Calculated properties

Compound & Space group & Method & Result & experimental value \\
\hline
rhombohedral MgVReO₇ & R3 & r²SCAN+U & calculated least direct gap 2.96 eV & - \\
beta1-K₂ThF₆ & - & r²SCAN+rVV10 & calculated band gap 7.26 eV & - \\
tetragonal MnGeO₄ & I4₁md & r²SCAN+U & density 5.70 g/cm³; energy above competing phases 1 meV/atom & - \\
triclinic FeOCl·2H₂O & P1 & DFT (r2SCAN) & largest atomic moment 3.56 μB; magnetisation 0.00 T; lead of parallel spins over the best other order -296 meV per magnetic atom & - \\
rutile-type chromium dioxide & - & r²SCAN+U & density 4.90 g/cm³; energy above competing phases -26 meV/atom; states at Fermi level 0.14 per eV per atom & density = 4.8 g/cm³ (powder) \\
cubic Dy₃Mg₁₃ & Im-3m & DFT-PBE & density 3.35 g/cm³; energy above competing phases 30 meV/atom; states at Fermi level 0.82 per eV per atom & - \\
monoclinic lithium cyanate & Cm & DFT-PBE & formation energy -0.99 eV per atom & - \\
monoclinic CoTiCl₅ & C2/m & r²SCAN+U & magnetic moment 0.00 μB per atom & - \\
hexagonal CsHfTe₃ & P6₃/mmc & DFT (r2SCAN) & density 6.08 g/cm³; cohesive energy 3.78 eV/atom; states at Fermi level 0.884 per eV per atom & - \\
monoclinic MgMnF₄ & P2₁/c & r²SCAN+U & largest atomic moment 4.24 μB; magnetisation 0.00 T; lead of parallel spins over the best other order -9 meV per magnetic atom & - \\
orthorhombic BaCaPb & Pnma & r²SCAN+rVV10 & shear modulus 19 GPa; Young's modulus 47 GPa & - \\
hexagonal YAuSn & P6₃mc & DFT (r2SCAN) & shear modulus 47 GPa; Young's modulus 120 GPa & - \\